* amorphous InGaZnO4 generated with a cooling rate of 3 K/ps, O atom (neighbours In at 2.05 Å (which has 5 O), In at 2.06 Å (4 O), In at 2.17 Å (5 O); 3.0 Å from the defect) at an O vacancy (charge +2; the missing O was bonded to 2 In, 1 Ga and 1 Zn; nearest metals In at 2.4 Å, In at 2.5 Å, Zn at 2.5 Å, Ga at 2.9 Å and Ga at 3.4 Å), 1 eV smearing, energy calibration from the experimental ZnO peak position: r²SCAN with half a core hole (remark: not checked against measurements; a learned potential made the glass) O K-edge absorption cross section at the 1st of 2 peaks 1.01 Mb, absolute height of the 2nd of 2 peaks in the oxygen K-edge absorption spectrum 1.03 Mb